cubic strontium stannate (Pm-3m), at 5 GPa / GW (G0W0 from PBE) / theoretical energy gap 3.54 eV [experiment: SrSnO3 (Pnma) at ambient pressure: band gap 3.93 eV]
α-quartz silica, uniaxial [0001] strain of +0.75% / DFT-PBE / theoretical energy gap 5.78 eV [experiment: unstrained SiO2 (quartz, P3121): band gap 9.0 eV (approximate)]
In2O3 (Pnma) / LDA (VWN) (remark: doubtful: the gap is so narrow that the bands may be crossed or inverted) / theoretical energy gap 0.08 eV [experiment: In2O3 (cubic, Ia-3): band gap 2.6 eV (indirect, forbidden)]
RbLiF2 (C2/c), +1% uniaxial strain along [100] / DFT-PBEsol / theoretical energy gap 6.35 eV